Calculated properties

Ta₂Y₃La₂O₁₂ (C2/m, monoclinic) | HSE06 (remark: doubtful: a missing or small moment may come from starting with too little spin, or none) | density of states within about 0.4 eV of the Fermi energy: 0.073 states/eV per atom
Pt₂ScYMg (I-4m2, tetragonal), +1% biaxial strain in the (001) plane | HSE06 (remark: without LO-TO splitting) | ω_max(Γ): 338 cm^-1